DFT results

crystal  symmetry  method  remark  net spin moment [μ_B/atom]
ordered Ba0.5Sr0.5HfN2  Cmc2_1  r²SCAN  -  0.00
Ta2VN5  C2/m  r²SCAN  the magnetic order is undecided  0.04
Sc2CO  P6_3mc  r²SCAN  -  0.00
Nb2V3Sb4  C2/m  r²SCAN  -  0.00